{"compound": "bare W(110) slab", "system": "(cyclopentadienyl)tris(dimethylamido)zirconium adsorbed on a full inhibitor layer of butanethiol (bound by BuSH → C4H9S* + ½ H2; 6.1 per nm²), 1.48 nm² supercell", "method": "rev-vdW-DF2//r²SCAN+rVV10", "remark": "not checked against measurements", "adsorption energy for molecular (undissociated) adsorption, negative if favourable [eV]": -0.45}